Calculated properties

Task: estimate the RPBE//r2SCAN+rVV10 result for the reaction Si2H6(g) + Cl* → SiH3* + SiH3Cl(g) (exchange with a surface group; the two bonds swap partners) at a surface Ge atom on Cl-passivated Ge(001)-(2×1) (2.56 nm² cell) (remark: not checked against measurements).
Answer: ΔE‡ (from the adsorbed state) 2.63 eV, transition-state energy relative to the separated reactants 2.79 eV, Ea,rev (from adsorbed products) 2.40 eV and energetic span of the reaction path, desorption included (largest rise from any state to a later one) 2.79 eV

Task: estimate the RPBE//r2SCAN+rVV10 result for the reaction O-H* + O-TiBr3* → (O)2TiBr2* + HBr (later ligand exchange; following O-H* + TiBr4 → O-TiBr3* + HBr; the grafted Ti is bonded to one O and one OH of the surface) on OH-terminated amorphous SiO2 (4.1 OH/nm²) (1.45 nm² cell) (remark: r2SCAN+rVV10 missed its lab check on barriers; one patch of a glass that a learned potential made).
Answer: forward activation energy 0.50 eV and Ea,rev (from adsorbed products) 0.51 eV

Q: What does rev-vdW-DF2//r2SCAN+rVV10 give for the etch step (*N)2SiF2 + HF(g) + NH3(g) → (*N)SiF3 + *NH + NH3(g) (HF breaking the Si-N back bond, with NH3 as the proton's relay; once the site has reacted with 1 HF; the site also has a dative bond to *NH2) on NH2/NH-terminated β-Si3N4(0001) (6.0 and 6.0 nm⁻², respectively) (1.50 nm² cell) (remark: r2SCAN+rVV10 missed its lab check on barriers)?
A: The barrier height measured from the adsorbed state is 1.52 eV, the transition-state energy relative to the separated reactants is 0.16 eV and the reverse activation barrier relative to the adsorbed products is 1.00 eV.